Q: What does r2SCAN+rVV10 give for cubic TaAlBa2O6 in Fm-3m, #225?
A: The mean electron mass is 0.91 m_e.